DFT results

| compound | functional | remark | r(Ti···H) of the scissile bond in the transition structure [Å] | forming H–H bond length in the transition state [Å] | transition-state imaginary-mode wavenumber with immobile slab atoms, sign dropped [1/cm] | net atomic Bader charges summed over the adsorbate in the transition state [e] | ZPE correction to E$_a$,fwd [eV] |
|---|---|---|---|---|---|---|---|
| the reaction TiHBr3* + H* → TiBr3* + H2* on Al-terminated Al3Ti(110) | rev-vdW-DF2 | the saddle is only one stage's, and another may be higher; DFT didn't follow the whole path | 1.81 | 1.24 | 648 | -1.56 | -0.05 |